Simulation summary

crystal  case  theory  remark  core-level Ge 3d5/2 binding energy (from the vacuum level of the adsorbate-free surface, calibrated to one measured line) [eV]  core-level Ge 3d5/2 binding-energy shift (relative to the substrate's own line) [eV]  initial-state part of the Ge 3d5/2 shift (relative to the substrate's own line) [eV]  final-state (screening) part of the Ge 3d5/2 shift (relative to the substrate's own line) [eV]
Ge(100)-(2×1), with one H on each dimer atom  surface Ge atom (bonded to H and 2 Ge, and to F of the adsorbate; level with the adsorbate-free surface's top heavy atom) beside reacted NF3 (split into F2N (on Ge) and F (on Ge)), coverage 0.78 per nm²  r2SCAN ΔSCF on r2SCAN+rVV10 geometries  a 3p hole stands in for the 3d one; other products may be lower  34.63  0.98  0.43  0.55